Crystal, System, Functional, Remark, Energy of the overall reaction per atom removed [eV]
α-AlF3(01-12) at its fivefold-coordinated site, "reaction Al* + 3 F* + 3 Sn(acac)2(g) → Al vacancy + Al(acac)3(g) + 3 SnF(acac)(g) at a top Al atom (originally bonded to 5 F), 1.92 nm² cell", RPBE//r²SCAN+rVV10, r2SCAN+rVV10 missed its lab check on which materials etch, 1.33
amorphous Al2O3 with 7.2 F per nm², "reaction Al* + 3 F* + 2 Ga(NMe2)3(g) → Al vacancy + AlF(NMe2)2(g) + 2 GaF(NMe2)2(g) at a top Al atom (originally bonded to 2 O and 2 F), 1.11 nm² cell", RPBE//r²SCAN+rVV10, "r2SCAN+rVV10 missed its lab check on which materials etch; one patch of a glass that a learned potential made; the surface is metastable, as it has a lower form", 2.03
"fluorinated wurtzite ZnO(10-10), with 11.9 F per nm²", "reaction Zn* + 2 F* + 2 H2O(g) → Zn vacancy + Zn(OH)2(g) + 2 HF(g) at a top Zn atom (originally bonded to 4 F and 1 O), 1.34 nm² cell", r²SCAN+rVV10, "this method missed its lab check on which materials etch; the surface is metastable, as it has a lower form", 3.38
"fluorinated monoclinic HfO2(-111), with 18.3 F per nm²", "reaction Hf* + 4 F* + pyridine(g) → Hf vacancy + HfF4(py)(g) (py = pyridine) at a top Hf atom (originally bonded to already come out onto the surface, 6.3 Å from its site, and has 6 F), in a rebuilt form of the surface, 1.31 nm² cell", r²SCAN+rVV10, "not checked against measurements; the surface has many rebuilt forms, and lower ones may exist; the surface is metastable, as it has a lower form", 1.65
HfF4(100) slab with one more HfF4 unit, "reaction Hf* + 4 F* + 4 SiCl4(g) → HfCl4(g) + 4 SiFCl3(g) at the added Hf atom (originally bonded to 6 F), 1.52 nm² cell", rev-vdW-DF2//r²SCAN+rVV10, r2SCAN+rVV10 missed its lab check on which materials etch, 0.31
β-ZrF4(-111), "reaction Zr* + 4 F* + 2 Hhfac(g) → Zr vacancy + ZrF2(hfac)2(g) + 2 HF(g) at a top Zr atom (originally bonded to 6 F), 1.80 nm² cell", HSE06-D3(BJ)//r²SCAN+rVV10, r2SCAN+rVV10 missed its lab check on which materials etch, 2.07
amorphous HfF4, "reaction Hf* + 4 F* + C2H6(g) → Hf vacancy + HfF3(C2H5)(g) + HF(g) at a top Hf atom (originally bonded to 6 F), 1.39 nm² cell", r²SCAN+rVV10, this method missed its lab check on which materials etch; one site of one small amorphous model, 5.34